DFT results

SiCl2 adsorbed on Ir(111) by detailed balance with unit sticking on rev-vdW-DF2 (remark: this method missed its lab check on binding energies) → log10 of the desorption rate constant in s⁻¹ (200 °C) -19.5, log10 of the desorption rate constant in s⁻¹ (300 °C) -13.1, log10 of the desorption rate constant in s⁻¹ (400 °C) -8.7
non-crystalline InGaZnO4, O atom (bonded to 2 In and 2 Zn; 2.65 Å from the defect) at an O vacancy holding one H (charge -1; as H on metal; the missing O was bonded to 1 In, 2 Ga and 1 Zn; nearest metals Ga at 2.0 Å, Zn at 2.0 Å, Ga at 2.2 Å, In at 2.4 Å and Zn at 3.3 Å) by LAK on r²SCAN geometries (remark: such values missed their lab check; a learned potential made the glass; it may ionize in a larger cell; metals trap two of the electrons, and in HSE06 such forms are almost never as stable as charge +1) → quadrupole coupling C_Q of ¹⁷O -2.62 MHz